Simulation summary

## Cl1 O3 Rb1 in P2<sub>1</sub>/m
DFT-PBEsol results
incompressibility: 14 GPa